DFT results

According to r2SCAN+rVV10, CeZrSe4 in C2/m, #12 has a conduction-band mass along the layers of 10 m0, an electron effective mass for density of states calculations of 8.2 m0, a N_C (300 K) of 5.9e+20 cm^-3, an energy offset of the second conduction band from the first of 0.07 eV, a hole effective mass of 1.4 m0 and an in-plane m_h* of 2.3 m0.
At the r2SCAN+rVV10 level, the 151Eu Mössbauer spectrum of Rb2EuMgSb2 in P-4m2 shows a Eu isomer shift δ (vs. EuF3) of -8.8 mm/s, a europium nuclear quadrupole coupling e²Qq of 3.49 mm/s, a V_zz(Eu) of 2.78 ×10²¹ V/m² and an asymmetry parameter η of the Eu EFG tensor of 0.00.
According to r2SCAN+rVV10, Zn3AsI2Cl in Pm, #6 has a mean atoms-in-molecules (AIM) charge on Zn of 0.75 e, a mean atoms-in-molecules (AIM) charge on As of -0.75 e, a mean atoms-in-molecules (AIM) charge on I of -0.42 e and a mean atoms-in-molecules (AIM) charge on Cl of -0.66 e.
According to r²SCAN, LiZnF4 in P2_1/c, #14 has a ΔE_f of -2.3 eV/atom.
According to r²SCAN, SrPd4Ge in C2/m, #12 has a ρλ figure of merit along the worst transport axis of 23.4 ×10⁻¹⁶ Ω m².
According to r²SCAN, ZrMn2BC in Cmcm, #63 has an elastic constant C11 of 329 GPa, an elastic constant C12 of 141 GPa, an elastic constant C13 of 122 GPa, an elastic constant C22 of 312 GPa, an elastic constant C23 of 70.4 GPa and an elastic constant C33 of 418 GPa.
According to r2SCAN+rVV10, InSnSb in P6_3mc, #186 has a compression modulus of 40 GPa.
According to r2SCAN+rVV10, GdCI in C2/m, #12 has a nearest-neighbour spacing d(C–C) of 1.32 angstrom, a first-neighbor distance r(Gd–C) of 2.37 angstrom and a first-neighbor distance r(Gd–I) of 3.12 angstrom.
At the r²SCAN level, Sc5Pt4Si6 in Immm shows a Sc 3d projected DOS at the Fermi level (states/eV per Sc atom) of 0.48, a Pt 5d projected DOS at the Fermi level (states/eV per Pt atom) of 0.12 and a Si 3p projected DOS at the Fermi level (states/eV per Si atom) of 0.12.
According to r²SCAN, InGa2Al in P4/mmm, #123 has a magnitude of e²qQ/h at the Ga site of 1.95 MHz, a Ga NQR frequency ν_NQR (highest line) of 0.973 MHz, a V_zz(Al) of 0.04 ×10²¹ V/m², an asymmetry parameter η of the Al EFG tensor of 0.00, a magnitude of e²qQ/h at the Al site of 0.143 MHz and an Al NQR frequency ν_NQR (highest line) of 0.043 MHz.
According to r2SCAN+rVV10, Mg3SnTe4 in P2/c, #13 has a V_zz(Sn) of 0.98 ×10²¹ V/m² and an asymmetry parameter η of the Sn EFG tensor of 0.16.
According to r²SCAN, Pd7Ge2Te in I4/mmm, #139 has an ε′(633 nm) of -3.5 and an imaginary permittivity ε″ at 633 nm of 19.
At the r2SCAN+rVV10 level, Ag5NpCl12 in P-1, #2 shows a ⟨V_Bader⟩(Ag) of 17.8 Å^3, a ⟨V_Bader⟩(Np) of 18.1 Å^3 and a ⟨V_Bader⟩(Cl) of 27.9 Å^3.
According to r²SCAN, CaRuO4 in I4_1/amd, #141 has a mean atoms-in-molecules (AIM) charge on Ca of 1.66 e, a mean atoms-in-molecules (AIM) charge on Ru of 2.12 e and a mean atoms-in-molecules (AIM) charge on O of -0.94 e.
According to r²SCAN, NiRuPt2 in Pmmm has a density of electronic states at ε_F of 1.09 per eV per atom.
According to r2SCAN+rVV10, NaAg4Br6 in Amm2, #38 has an imaginary dielectric function ε_2 (interband only) at 0.5 eV of 8.4, an imaginary dielectric function ε_2 (interband only) at 0.75 eV of 8.8, an imaginary dielectric function ε_2 (interband only) at 1 eV of 5.2, an imaginary dielectric function ε_2 (interband only) at 1.25 eV of 1.4, an imaginary dielectric function ε_2 (interband only) at 1.5 eV of 0.36 and an imaginary dielectric function ε_2 (interband only) at 2 eV of 0.14.
At the r²SCAN level, RbNa2Si17 in Fd-3m, #227 shows a colour parameter L* of 61, a redness (a*) of -3, a CIELAB b* of -11 and a chroma C* of 11.
According to r2SCAN+rVV10, La4HfAs5 in I4, #79 has a ΔE_f of -1.6 eV/atom.
At the r2SCAN+rVV10 level, ZrTeS4 in Pmn2_1, #31 shows an electron band mass of 0.54 m0.
At the r²SCAN level, LaTiN2 in Pmmn shows a ratio of absorption cross-section to particle volume for a small sphere suspended in water at wavelengths of 400 to 700 nm of 17 μm²/μm³ and a ratio of absorption cross-section to particle volume for a small sphere suspended in water at wavelengths of 700 to 1350 nm of 12 μm²/μm³.
According to r²SCAN, Ru3Si in P4/mmm has a V_zz(Si) of -1.76 ×10²¹ V/m² and an asymmetry parameter η of the Si EFG tensor of 0.00.
According to r2SCAN shifted to the HSE06 gap, MnGa2Se2S2 in C2, #5 has a refractive index n for 589 nm light polarised nearly perpendicular to (010) of 2.52, a refractive index n at 12° from [100] (λ = 589 nm) of 2.55 and a n(589 nm) at 56° from c of 2.55.
According to r2SCAN+rVV10, bismuth(I) chloride in C2/m, #12 has a ⟨V_Bader⟩(Bi) of 31.6 Å^3 and a ⟨V_Bader⟩(Cl) of 30.6 Å^3.
According to r2SCAN+rVV10, C12H12Cu3N8 in P-1, #2 has an elastic constant C11 of 24.2 GPa, an elastic constant C12 of 11.8 GPa, an elastic constant C13 of 30.3 GPa, an elastic constant C22 of 20.8 GPa, an elastic constant C23 of 13.4 GPa and an elastic constant C33 of 120 GPa.